Calculated properties

At the AM05 level, MgInAlO4 (R3m) (remark: doubtful: it includes the strain energy of another functional's geometry) shows a formation energy of -2.35 eV per atom.

At the GGA-PBEsol level, Ba2AgAsO6 (I4/m) shows a formation energy of -1.71 eV per atom.

At the PET-OMat-S (machine-learned potential) level, rhombohedral NaTlSe2 (#166) shows a formation energy of -0.51 eV per atom.

At the HSE06 hybrid DFT level, K3Na2AgTe3 (Amm2) shows a formation energy of -0.96 eV per atom.

According to r2SCAN meta-GGA, orthorhombic HgCu2Bi (#59) has a formation energy of 0.16 eV per atom.

According to DFT-LDA, trigonal RbAgTiF6 (#149) has a formation energy of -2.92 eV per atom.

According to HSE06 hybrid DFT, KSr2AsO (P4/mmm) has a formation energy of -1.54 eV per atom.

At the MS-B86bl level, Cs3KRb2Au3I3 (Cm) (remark: doubtful: it includes the strain energy of another functional's geometry) shows a formation energy of -0.88 eV per atom.